Calculated properties

crystal & symmetry & method & remark & excess enthalpy over a mechanical mixture of P213 CoPS and P213 CoPSe [meV atom⁻¹] \\
\hline
Co4P4SeS3 & R3 & DFT (LDA) & doubtful: it includes the strain energy of another functional's geometry & 13.09 \\